amorphous In-Ga-Zn oxide (In:Ga:Zn = 1:4:1), O atom (bonded to 3 Ga; 3.45 Å from the defect) at interstitial H (charge -1; as H on metal; nearest metals Ga at 1.7 Å, Zn at 1.9 Å, Zn at 2.6 Å, Ga at 3.1 Å and Ga at 3.3 Å)
functional: r2SCAN
remark: not checked against measurements; a learned potential made the glass; usually not the lowest form at this charge; without the cell's charged background, about 0.2 eV higher per unit of positive charge; with the core hole its sign may differ
initial-state chemical shift of the O 1s binding energy from its mean in the defect-free film: 0.06 eV
change in the atom's initial-state O 1s binding energy on introducing the defect: -0.41 eV

amorphous gallium zinc oxide with an atomic Ga:Zn ratio of 2:1, O atom (bonded to 2 Ga and 1 Zn; 2.48 Å from the defect) at interstitial H (charge -1; as a hydroxyl; nearest metals Ga at 2.5 Å, Zn at 2.6 Å, Ga at 2.7 Å, Zn at 2.7 Å and Zn at 2.9 Å)
functional: r2SCAN
remark: not checked against measurements; a learned potential made the glass; metals trap two of the electrons; includes a lasting rearrangement of the glass; without the cell's charged background, about 0.2 eV higher per unit of positive charge; with the core hole its sign may differ
initial-state chemical shift of the O 1s binding energy from its mean in the defect-free film: -0.64 eV
change in the atom's initial-state O 1s binding energy on introducing the defect: -0.49 eV

amorphous Ga2O3, O atom (bonded to 3 Ga; 3.53 Å from the defect) at interstitial H (charge -1; as a hydroxyl; nearest metals Ga at 2.5 Å, Ga at 2.5 Å, Ga at 2.7 Å, Ga at 2.9 Å and Ga at 3.1 Å)
functional: r2SCAN
remark: not checked against measurements; a learned potential made the glass; metals trap two of the electrons; without the cell's charged background, about 0.2 eV higher per unit of positive charge; with the core hole its sign may differ
initial-state chemical shift of the O 1s binding energy from its mean in the defect-free film: 0.70 eV
change in the atom's initial-state O 1s binding energy on introducing the defect: 0.28 eV

amorphous multicomponent oxide with In, Ga and Zn cations in a mole ratio of 2:1:3, O atom (bonded to 1 In and 3 Zn; 2.73 Å from the defect) at an O vacancy holding two H (charge +2; as one H on metal and a hydroxyl; the missing O was bonded to 3 In and 1 Zn; nearest metals In at 2.1 Å, In at 2.1 Å, Zn at 2.5 Å, In at 2.6 Å and Zn at 3.2 Å)
functional: r2SCAN
remark: not checked against measurements; a learned potential made the glass; without the cell's charged background, about 0.2 eV higher per unit of positive charge; with the core hole its sign may differ
initial-state chemical shift of the O 1s binding energy from its mean in the defect-free film: 0.32 eV
change in the atom's initial-state O 1s binding energy on introducing the defect: 0.17 eV

amorphous multicomponent oxide with In, Ga and Zn cations in a mole ratio of 2:3:1, O atom (bonded to 1 In and 2 Ga; 2.74 Å from the defect) (the higher in shift of 2 such) at interstitial H (charge -1; as H on metal; nearest metals In at 1.9 Å, In at 2.0 Å, Ga at 3.0 Å, Ga at 3.2 Å and In at 3.4 Å)
functional: r2SCAN
remark: not checked against measurements; a learned potential made the glass; the structure isn't a minimum in HSE06; usually not the lowest form at this charge; without the cell's charged background, about 0.2 eV higher per unit of positive charge; with the core hole its sign may differ
initial-state chemical shift of the O 1s binding energy from its mean in the defect-free film: 0.25 eV
change in the atom's initial-state O 1s binding energy on introducing the defect: 0.21 eV

amorphous InGaZnO₄ with a low mass density of 5.24 g cm⁻³, O atom (bonded to 1 In, 1 Ga and 1 Zn; 3.94 Å from the defect) at interstitial H (charge +1; as a hydroxyl; nearest metals Zn at 2.5 Å, Zn at 2.6 Å, Ga at 3.3 Å, Zn at 3.4 Å and In at 3.4 Å)
functional: r2SCAN
remark: not checked against measurements; a learned potential made the glass; includes a lasting rearrangement of the glass; without the cell's charged background, about 0.2 eV higher per unit of positive charge; with the core hole its sign may differ
initial-state chemical shift of the O 1s binding energy from its mean in the defect-free film: 0.18 eV
change in the atom's initial-state O 1s binding energy on introducing the defect: 0.05 eV

amorphous indium gallium oxide with an atomic In:Ga ratio of 1:1, O atom (bonded to 1 In and 2 Ga; 3.20 Å from the defect) at an O vacancy (charge +2; the missing O was bonded to 3 Ga; nearest metals Ga at 2.2 Å, Ga at 2.2 Å, Ga at 2.8 Å, Ga at 2.9 Å and Ga at 3.5 Å)
functional: r2SCAN
remark: not checked against measurements; a learned potential made the glass; without the cell's charged background, about 0.2 eV higher per unit of positive charge; with the core hole its sign may differ
initial-state chemical shift of the O 1s binding energy from its mean in the defect-free film: 0.52 eV
change in the atom's initial-state O 1s binding energy on introducing the defect: 0.19 eV

amorphous multicomponent oxide with In, Ga and Zn cations in a mole ratio of 3:2:1, O atom (bonded to 1 In, 2 Ga and 1 Zn; 2.93 Å from the defect) at interstitial H (charge -1; as H on metal; nearest metals In at 1.8 Å, Ga at 2.0 Å, Zn at 2.0 Å, Ga at 2.8 Å and Ga at 3.1 Å)
functional: r2SCAN
remark: not checked against measurements; a learned potential made the glass; usually not the lowest form at this charge; without the cell's charged background, about 0.2 eV higher per unit of positive charge; with the core hole its sign may differ
initial-state chemical shift of the O 1s binding energy from its mean in the defect-free film: 0.10 eV
change in the atom's initial-state O 1s binding energy on introducing the defect: 0.19 eV

amorphous multicomponent oxide with In, Ga and Zn cations in a mole ratio of 1:2:1, O atom (bonded to 2 Ga and 1 Zn; to 1 In, 2 Ga and 1 Zn without the defect; 2.76 Å from the defect) at interstitial H (charge -1; as a hydroxyl; nearest metals Ga at 2.4 Å, Ga at 2.4 Å, In at 2.8 Å, Ga at 2.9 Å and Ga at 3.0 Å)
functional: r2SCAN
remark: not checked against measurements; a learned potential made the glass; it may ionize in a larger cell; metals trap two of the electrons, and in HSE06 such forms are almost never as stable as charge +1; includes a lasting rearrangement of the glass; without the cell's charged background, about 0.2 eV higher per unit of positive charge; with the core hole its sign may differ
initial-state chemical shift of the O 1s binding energy from its mean in the defect-free film: 0.16 eV
change in the atom's initial-state O 1s binding energy on introducing the defect: 0.02 eV

amorphous multicomponent oxide with In, Ga and Zn cations in a mole ratio of 5:1:6, O atom (bonded to 2 In and 3 Zn; 2.76 Å from the defect) at an O vacancy holding one H (charge -1; as H on metal; the missing O was bonded to 1 In and 2 Zn; nearest metals Zn at 1.9 Å, Zn at 2.0 Å, In at 2.4 Å, In at 2.7 Å and Zn at 2.8 Å)
functional: r2SCAN
remark: not checked against measurements; a learned potential made the glass; metals trap two of the electrons, and in HSE06 such forms are almost never as stable as charge +1; without the cell's charged background, about 0.2 eV higher per unit of positive charge; with the core hole its sign may differ
initial-state chemical shift of the O 1s binding energy from its mean in the defect-free film: 0.24 eV
change in the atom's initial-state O 1s binding energy on introducing the defect: 0.17 eV

amorphous indium zinc oxide with an atomic In:Zn ratio of 5:1, O atom (bonded to 3 In and 1 Zn; 3.69 Å from the defect) at an O vacancy (charge +2; the missing O was bonded to 4 In; nearest metals In at 2.4 Å, In at 2.4 Å, In at 2.5 Å, In at 2.6 Å and Zn at 3.7 Å)
functional: r2SCAN
remark: not checked against measurements; a learned potential made the glass; without the cell's charged background, about 0.2 eV higher per unit of positive charge; with the core hole its sign may differ
initial-state chemical shift of the O 1s binding energy from its mean in the defect-free film: -0.04 eV
change in the atom's initial-state O 1s binding energy on introducing the defect: 0.12 eV

amorphous gallium zinc oxide with an atomic Ga:Zn ratio of 1:2, O atom (bonded to 4 Zn; 3.27 Å from the defect) at interstitial H (charge +1; as a hydroxyl; nearest metals Zn at 2.4 Å, Zn at 2.4 Å, Zn at 2.4 Å, Ga at 2.6 Å and Zn at 2.8 Å)
functional: r2SCAN
remark: not checked against measurements; a learned potential made the glass; includes a lasting rearrangement of the glass; without the cell's charged background, about 0.2 eV higher per unit of positive charge; with the core hole its sign may differ
initial-state chemical shift of the O 1s binding energy from its mean in the defect-free film: -0.27 eV
change in the atom's initial-state O 1s binding energy on introducing the defect: 0.16 eV

amorphous In-Ga-Zn oxide (In:Ga:Zn = 10:1:1), O atom (bonded to 3 In; 3.61 Å from the defect) at an O vacancy (charge 0; the missing O was bonded to 3 In; nearest metals In at 2.1 Å, In at 2.2 Å, In at 2.8 Å, In at 3.6 Å and In at 3.6 Å)
functional: r2SCAN
remark: not checked against measurements; a learned potential made the glass; it may ionize in a larger cell; includes a lasting rearrangement of the glass; with the core hole its sign may differ
initial-state chemical shift of the O 1s binding energy from its mean in the defect-free film: -0.31 eV
change in the atom's initial-state O 1s binding energy on introducing the defect: -0.34 eV

amorphous indium zinc oxide with an atomic In:Zn ratio of 1:2, O atom (bonded to 1 In and 3 Zn; to 4 Zn without the defect; 2.26 Å from the defect) at an O vacancy (charge +2; the missing O was bonded to 2 In and 1 Zn; nearest metals In at 2.1 Å, Zn at 2.2 Å, In at 2.3 Å, Zn at 2.6 Å and Zn at 3.2 Å)
functional: r2SCAN
remark: not checked against measurements; a learned potential made the glass; without the cell's charged background, about 0.2 eV higher per unit of positive charge; with the core hole its sign may differ
initial-state chemical shift of the O 1s binding energy from its mean in the defect-free film: 0.22 eV
change in the atom's initial-state O 1s binding energy on introducing the defect: 0.12 eV

amorphous In-Ga oxide (In:Ga = 1:2), O atom (bonded to 1 In and 2 Ga; 3.55 Å from the defect) at interstitial H (charge -1; as H on metal; nearest metals Ga at 1.5 Å, Ga at 2.5 Å, Ga at 3.0 Å, Ga at 3.1 Å and Ga at 3.3 Å)
functional: r2SCAN
remark: not checked against measurements; a learned potential made the glass; usually not the lowest form at this charge; without the cell's charged background, about 0.2 eV higher per unit of positive charge; with the core hole its sign may differ
initial-state chemical shift of the O 1s binding energy from its mean in the defect-free film: 0.54 eV
change in the atom's initial-state O 1s binding energy on introducing the defect: 0.17 eV

amorphous In-Zn oxide (In:Zn = 2:1), O atom (bonded to 2 In and 2 Zn; 3.41 Å from the defect) at interstitial H (charge -1; as a hydroxyl; nearest metals Zn at 2.2 Å, In at 2.3 Å, In at 2.4 Å, In at 2.6 Å and Zn at 2.7 Å)
functional: r2SCAN
remark: not checked against measurements; a learned potential made the glass; it may ionize in a larger cell; metals trap two of the electrons, and in HSE06 such forms are almost never as stable as charge +1; includes a lasting rearrangement of the glass; without the cell's charged background, about 0.2 eV higher per unit of positive charge; with the core hole its sign may differ
initial-state chemical shift of the O 1s binding energy from its mean in the defect-free film: 0.29 eV
change in the atom's initial-state O 1s binding energy on introducing the defect: 0.26 eV